[ωB97M-V/C-PCM//B3LYP-D4] reaction of SiH(OH)₂-SiH₃ with H₂O₂/HCl in water (Si-Si bond oxidation, silicon cluster model), extra explicit H2O: 3, etchant: 1 M and preassociated, oxidation: multistep (remark: this method missed its lab check): Gibbs free energy barrier at 25 °C (largest rise from the reactants or any preceding minimum) = 89.2 kJ mol⁻¹, log₁₀(k_TST/s⁻¹) per bond (25 °C, [preassociated etchant] = 1 M) = -2.8
[rev-vdW-DF2] CH₂CH₂CH₂CH₂CH ring adsorbed on Al/Ru-terminated RuAl(110) (remark: this method missed its lab check): energy of formation from CH₄(g) and H₂(g) = 3.19 eV